HfCaSb2 [R3m] / HSE06 / lowest optical-branch frequency at the BZ center (negative for an imaginary mode) 101.0 cm⁻¹
Ti2Se3 [R-3c] / r2SCAN / lowest optical-branch frequency at the BZ center (negative for an imaginary mode) 86.06 cm⁻¹
CoFe3B2 [Fmm2] / SevenNet-l3i5 (machine-learned potential) / lowest optical-branch frequency at the BZ center (negative for an imaginary mode) -78.21 cm⁻¹
NbTa2 [P4/nmm] / r2SCAN / lowest optical-branch frequency at the BZ center (negative for an imaginary mode) 52.58 cm⁻¹
AlAgPtPd [I4/mmm], at the lattice parameters of PdPtAgGa / PBEsol / lowest optical-branch frequency at the BZ center (negative for an imaginary mode) 86.29 cm⁻¹
MnTe2 [P-3m1], on the lattice of VTe2 / BEEF-vdW (remark: doubtful: it relaxed to a cell whose proportions differ from the given one's by over 8%) / lowest optical-branch frequency at the BZ center (negative for an imaginary mode) 91.19 cm⁻¹
T′-phase lanthanum cuprate, (110) biaxial strain, ε∥ = +3%, ε⊥ = 0 / r2SCAN / lowest optical-branch frequency at the BZ center (negative for an imaginary mode) 99.56 cm⁻¹
Bi6Ca4O13 [Amm2], at p = 5 GPa / r2SCAN / lowest optical-branch frequency at the BZ center (negative for an imaginary mode) 53.88 cm⁻¹
RhZr2 [I4/mcm] / PBEsol / lowest optical-branch frequency at the BZ center (negative for an imaginary mode) 89.92 cm⁻¹
NiRuSc2 [Fm-3m] / SOGGA11 / lowest optical-branch frequency at the BZ center (negative for an imaginary mode) 149.5 cm⁻¹
Hf2CuGa [Fm-3m] / PBEsol / lowest optical-branch frequency at the BZ center (negative for an imaginary mode) 107.4 cm⁻¹ / λ 0.201 / average distance an electron travels between collisions at room temperature 7.906 nm
Cu5W [C2/m] / EAM (force field) / lowest optical-branch frequency at the BZ center (negative for an imaginary mode) 45.56 cm⁻¹